ωB97M-V/SMD//B3LYP-D4 run on first transition state in the aqueous cleavage of the Sn-N bond of SnF3-NHSn(OH)3 (a cluster model of the oxidised surface of a nitride of Sn) by F⁻, 3 further explicit waters, etchant at 1 mol/L, a path on which the metal first binds the new group; at this point: Sn-F forms finished: Sn(central)–N(leaving) Wiberg index = 0.57, central Sn atomic charge (IAO) = 2.05 e, partial charge on the leaving nitrogen from intrinsic atomic orbital analysis = -0.94 e, Wiberg bond index (WBI) for the incipient Sn–F bond = 0.06